Simulation summary

CaBi$_{2}$O$_{4}$ (C2/m) was studied in r²SCAN+rVV10, where its formation energy equals -1.9 eV/atom.
Heusler Fe2TiSn (Fm-3m) was studied in r²SCAN+rVV10, where its formation energy equals -0.1 eV/atom.
Within r²SCAN, K$_{3}$Au$_{2}$ (P4$_{2}$/mnm) is found to have a formation energy of -0.3 eV/atom.
rhombohedral Al$_{4}$C$_{3}$ (R-3m) was studied in HSE, where its formation energy equals -0.2 eV/atom. Experimentally, Al4C3 (R-3m) has a formation enthalpy of -209 kJ/mol (298 K).
Within r²SCAN+rVV10, HgSbAs (R3m) is found to have a formation energy of 0.1 eV/atom.
Within r²SCAN, MgPt3O6 (Cmmm) is found to have a formation energy of -1.1 eV/atom.
Mg$_{2}$TaN$_{3}$ (Cmc2$_{1}$) was studied in HSEsol, where its formation energy equals -1.2 eV/atom.
Within r²SCAN+U, Ag2CuO4 (I41/a) is found to have a formation energy of -0.3 eV/atom.
Within r²SCAN+rVV10, InSbSe (P2/m) is found to have a formation energy of -0.4 eV/atom.
RaSr$_{2}$PbTe$_{4}$ (Pmmm) was studied in r²SCAN, where its formation energy equals -1.6 eV/atom.
Within rev-vdW-DF2, InC$_{3}$Te (R-3m) is found to have a formation energy of -0.1 eV/atom.
Ti$_{3}$Sn (Cmcm) was studied in r²SCAN, where its formation energy equals -0.3 eV/atom.
Within r²SCAN+rVV10, Cs2PdI2Cl4 (I4/mmm) is found to have a formation energy of -1.4 eV/atom.
Within r²SCAN+rVV10, NaYMg2Cd4Te8 (#164) is found to have a formation energy of -0.9 eV/atom.
Within r²SCAN+rVV10, Zn$_{3}$SiP$_{2}$Se$_{2}$ (P-4m2) is found to have a formation energy of -0.6 eV/atom.
Tl2ZrSe3 (P21/m) was studied in r²SCAN, where its formation energy equals -1.1 eV/atom.